DFT-HSE06 gives Cu on Zn's site in wurtzite ZnO (space group P63mc) (charge 0, spin 1/2, about Cs symmetry, nucleus: Zn with 4 O at 1.97 Å, 3.23 Å from the atom with the most spin) (remark: its structure isn't quite that of the measured centre; the isotropic part lacks core polarization) a ⁶⁷Zn HFC tensor eigenvalue of least magnitude of 0.24 MHz, a ⁶⁷Zn principal hyperfine coupling constant (intermediate in magnitude) of 0.51 MHz and a ⁶⁷Zn HFC tensor eigenvalue of greatest magnitude of 1.26 MHz.